Calculated properties

Sc3Ru2NiSn3 (P-62m) by HSE06 => calculated band-gap energy 0.0 eV